First-principles data

Al(C2H5)2(CH3O) adsorbed on Al-terminated D023-ZrAl3(110)
functional: optB88-vdW//rev-vdW-DF2
remark: the same calculation in rev-vdW-DF2 missed its lab check; some starts fell apart, so it may be short-lived
adsorption energy E$_{ads}$ (negative = bound): -2.09 eV
ΔE$_{form}$ (ref. Al(s), CH$_4$(g), H$_2$O(g), H$_2$(g)): 0.90 eV

adsorbed H$_2$ on the hydroxylated (001) surface of monoclinic HfO$_2$, with 7.6 bridging OH groups per nm², associative (non-dissociative) adsorption at 0.95 nm⁻²
functional: rev-vdW-DF2//r²SCAN+rVV10
remark: not checked against measurements
adsorption energy (negative if bound): -0.09 eV

OH on NH$_2$-functionalized α-cristobalite SiO$_2$(101) (4.9 NH$_2$ per nm²), associative (non-dissociative) adsorption at 0.61 nm⁻²
functional: ωB97M-V//r²SCAN+rVV10
remark: not checked against measurements; the surface is metastable, as it has a lower form; at best metastable, as a reacted form is lower in r2SCAN+rVV10
adsorption energy (negative if bound): -0.38 eV

O$_2$ on m-ZrO$_2$(-111) bearing 2.3 singly coordinated OH, 2.3 bridging OH and 2.3 molecular H$_2$O per nm², associative (non-dissociative) adsorption at 0.75 nm⁻²
functional: r²SCAN+rVV10
remark: not checked against measurements
adsorption energy (negative if bound): -0.23 eV

SiH$_2$Cl$_2$/H:4H-SiC(000-1), with each top-layer C bonded to a single H, associative (non-dissociative) adsorption at 1.02 nm⁻²
functional: HSE06-D3//r²SCAN+rVV10
remark: not checked against measurements
adsorption energy (negative if bound): -0.43 eV

Ni(CH$_2$CHCH$_2$)$_2$ on the Ni/Si-terminated (111) surface of NiSi at an initial Cl coverage of 5.2 atoms nm⁻², surface cell area 1.16 nm²
functional: r²SCAN+rVV10//rev-vdW-DF2
remark: the same calculation in rev-vdW-DF2 missed its lab check on clean surfaces; the layer rearranges into a higher form than its reference, and a lower one may exist; the search may have missed a lower arrangement of the layer
adsorption energy E$_{ads}$ (negative = bound): -1.95 eV

SiH2Cl2 adsorbed on β-Si3N4(0001) with 6.0 Cl and 6.0 NH per nm², coverage 0.67 per nm², intact
functional: r²SCAN+rVV10
remark: not checked against measurements
adsorption energy (negative if bound): -0.24 eV

Si$_2$Cl$_6$ adsorbed on the hydroxylated (010) surface of β-Ga$_2$O$_3$ bearing 5.8 terminal OH/nm² and 5.8 bridging OH/nm², associative (non-dissociative) adsorption at 0.73 nm⁻²
functional: r²SCAN+rVV10
remark: not checked against measurements; partly dissociated, with a bond stretched by over 18%; at best metastable, as a reacted form is lower in r2SCAN+rVV10; a bond of the surface opens
adsorption energy (negative if bound): -1.25 eV

SiMe2(NMe2)2 adsorbed on θ-TaN(0001), with a full layer of NH in the places of the next N, associative (non-dissociative) adsorption at 1.12 nm⁻²
functional: vdW-DF2
remark: not checked against measurements; an idealized termination
adsorption energy (negative if bound): -0.59 eV

MoCl5 adsorbed on Mo(321) precovered with 7.2 CH3 per nm², 1.11 nm² cell
functional: optB88-vdW//rev-vdW-DF2
remark: the same calculation in rev-vdW-DF2 missed its lab check on clean surfaces; the layer rearranges into a higher form than its reference, and a lower one may exist; the search may have missed a lower arrangement of the layer
adsorption energy E$_{ads}$ (negative = bound): -2.52 eV

trisilylamine adsorbed on hydroxylated wurtzite ZnO(0001), with 5.6 bridging OH per nm², associative (non-dissociative) adsorption at 0.92 nm⁻²
functional: HSE06-D3//r²SCAN+rVV10
remark: not checked against measurements; the slab has an unscreened polarization field; at best metastable, as a reacted form is lower in r2SCAN+rVV10; a bond of the surface opens
adsorption energy (negative if bound): -1.93 eV

CO$_2$ on bare h-La$_2$O$_3$(0001), associative (non-dissociative) adsorption at 0.83 nm⁻²
functional: ωB97M-V//r²SCAN+rVV10
remark: a bond of the surface opens
adsorption energy (negative if bound): -1.44 eV

Ru(chd)(CO)3 adsorbed on Al/Ru-terminated RuAl(110), chd: 1,3-cyclohexadiene
functional: rev-vdW-DF2
remark: this method missed its lab check
adsorption energy E$_{ads}$ (negative = bound): -3.78 eV
ΔE$_{form}$ (ref. Ru(s), CH$_4$(g), H$_2$O(g), H$_2$(g)): 8.23 eV

O$_3$ on unpassivated, bare Cu(110), associative (non-dissociative) adsorption at 0.93 nm⁻²
functional: vdW-DF2
remark: the same calculation in r2SCAN+rVV10 missed its lab check; at best metastable, as a reacted form is lower in r2SCAN+rVV10
adsorption energy (negative if bound): -3.15 eV

SiH3(NMe2) adsorbed on fluorinated bixbyite In2O3(111), with 10.1 F per nm², associative (non-dissociative) adsorption at 0.56 nm⁻²
functional: RPBE-D3//r²SCAN+rVV10
remark: not checked against measurements; one of several forms of this termination
adsorption energy (negative if bound): -0.98 eV

Ge(100)-(2×1) with one Cl on each dimer atom and adsorbed MoCl$_5$, associative (non-dissociative) adsorption at 0.78 nm⁻²
functional: HSE06-D3//r²SCAN+rVV10
remark: not checked against measurements
adsorption energy (negative if bound): -0.52 eV

single F atom on RhAl(110) (Al/Rh termination) with 15.8 preadsorbed Al per nm², surface cell area 1.01 nm²
functional: RPBE//rev-vdW-DF2
remark: the same calculation in rev-vdW-DF2 missed its lab check on clean surfaces; the surface itself rearranges
adsorption energy E$_{ads}$ (negative = bound): -5.30 eV
adsorption energy penalty vs. the clean surface (positive = weaker binding): -1.01 eV

Ir(acac)3 adsorbed on Ir(100), acac: acetylacetonate
functional: RPBE//rev-vdW-DF2
remark: the same calculation in rev-vdW-DF2 missed its lab check
adsorption energy E$_{ads}$ (negative = bound): 0.43 eV
ΔE$_{form}$ (ref. Ir(s), CH$_4$(g), H$_2$O(g), H$_2$(g)): 20.65 eV

Cl(ads) on Mo$_3$Si(110) (Si termination, C precoverage 8.9 nm⁻²), surface cell area 1.35 nm²
functional: optB88-vdW//rev-vdW-DF2
remark: the same calculation in rev-vdW-DF2 missed its lab check on clean surfaces; the surface itself rearranges; may include a further rebuilding of the surface
adsorption energy E$_{ads}$ (negative = bound): -3.70 eV
adsorption energy penalty vs. the clean surface (positive = weaker binding): -0.39 eV

(CH3)3CNH2 adsorbed on Ru(0001) precovered with 5.9 CH3 per nm², 1.02 nm² cell
functional: r²SCAN+rVV10//rev-vdW-DF2
remark: the same calculation in rev-vdW-DF2 missed its lab check on clean surfaces
adsorption energy E$_{ads}$ (negative = bound): -0.84 eV
adsorption energy penalty vs. the clean surface (positive = weaker binding): 0.81 eV

CO adsorbed on Si-terminated tetragonal MoSi2(112) precovered with 9.7 CO per nm², 1.24 nm² cell
functional: optB88-vdW//rev-vdW-DF2
remark: the same calculation in rev-vdW-DF2 missed its lab check on clean surfaces; the surface itself rearranges; the layer rearranges into a lower form than its reference; the layer has a lower arrangement that the search missed; may include a further rebuilding of the surface
adsorption energy E$_{ads}$ (negative = bound): 0.44 eV
adsorption energy penalty vs. the clean surface (positive = weaker binding): 1.17 eV

AsH$_3$ on the clean TiN(111) surface, Ti-terminated, associative (non-dissociative) adsorption at 1.08 nm⁻²
functional: RPBE
remark: the same calculation in r2SCAN+rVV10 missed its lab check; the slab's magnetism is unchecked; at best metastable, as a reacted form is lower in r2SCAN+rVV10
adsorption energy (negative if bound): -0.53 eV

extra Cl atom on NiAl(110) (Al/Ni termination) at a pre-existing Cl coverage of 7.5 nm⁻², surface cell area 0.94 nm²
functional: rev-vdW-DF2
remark: this method missed its lab check on clean surfaces
adsorption energy E$_{ads}$ (negative = bound): -3.62 eV
adsorption energy penalty vs. the clean surface (positive = weaker binding): -0.30 eV

atomic F adsorbed on Ru/Si-terminated CsCl-type RuSi(110) precovered with 10.3 F per nm², surface cell area 0.97 nm²
functional: optB88-vdW//rev-vdW-DF2
remark: the same calculation in rev-vdW-DF2 missed its lab check on clean surfaces; the surface itself rearranges; the layer rearranges into a lower form than its reference; an adsorbed state may be short-lived; the search may have missed a lower arrangement of the layer; may include a further rebuilding of the surface; the layer is metastable
adsorption energy E$_{ads}$ (negative = bound): -4.41 eV
adsorption energy penalty vs. the clean surface (positive = weaker binding): 0.39 eV

SiF4 adsorbed on bare GaN(10-10), coverage 1.01 per nm², intact
functional: RPBE-D3//r²SCAN+rVV10
remark: not checked against measurements; partly dissociated, with a bond stretched by over 18%
adsorption energy (negative if bound): -1.84 eV

CoCp2 adsorbed on fluorinated rutile SnO2(110), with 4.7 terminal F and 4.7 bridging F per nm², associative (non-dissociative) adsorption at 0.78 nm⁻²
functional: rev-vdW-DF2//r²SCAN+rVV10
remark: not checked against measurements; a self-trapped state could be lower; the gap nearly closes, so it's sensitive to the cell and method; depends on the slab's thickness
adsorption energy (negative if bound): -3.55 eV

HCN on Rh(100)
functional: RPBE//rev-vdW-DF2
remark: the same calculation in rev-vdW-DF2 missed its lab check
adsorption energy E$_{ads}$ (negative = bound): -1.39 eV
formation energy E$_f$ with respect to gaseous CH$_4$, NH$_3$ and H$_2$: 1.81 eV

AlH2(N(CH3)2) adsorbed on Al/Cu-terminated θ-CuAl2(101)
functional: RPBE//rev-vdW-DF2
remark: the same calculation in rev-vdW-DF2 missed its lab check
adsorption energy E$_{ads}$ (negative = bound): -1.04 eV
ΔE$_{form}$ (ref. Al(s), CH$_4$(g), NH$_3$(g), H$_2$(g)): 1.72 eV

CH$_4$ on the mixed silicon/titanium-terminated Ti$_5$Si$_3$ (0001) surface
functional: RPBE//rev-vdW-DF2
remark: the same calculation in rev-vdW-DF2 missed its lab check; the program warned about an electronic state
adsorption energy E$_{ads}$ (negative = bound): 0.12 eV

TiBr4 adsorbed on Al-terminated γ-TiAl(110) precovered with 6.6 C2H5 per nm², surface cell area 1.37 nm²
functional: RPBE//rev-vdW-DF2
remark: the same calculation in rev-vdW-DF2 missed its lab check on clean surfaces; the surface itself rearranges; may include the slab's own magnetism; the program warned about an electronic state; may include a further rebuilding of the surface
adsorption energy E$_{ads}$ (negative = bound): 0.23 eV

pyrrole adsorbed on Si(111), with one H on each top Si atom, coverage 0.87 per nm², intact
functional: r²SCAN+rVV10
remark: not checked against measurements
adsorption energy (negative if bound): -0.32 eV

c-[CH(SiH$_3$)CHCHCHCH] adsorbed on Mo$_5$Si$_3$(110) with Si termination
functional: rev-vdW-DF2
remark: this method missed its lab check; some starts fell apart, so it may be short-lived
adsorption energy E$_{ads}$ (negative = bound): -1.77 eV
formation energy E$_f$ with respect to gaseous SiH$_4$, CH$_4$ and H$_2$: 4.22 eV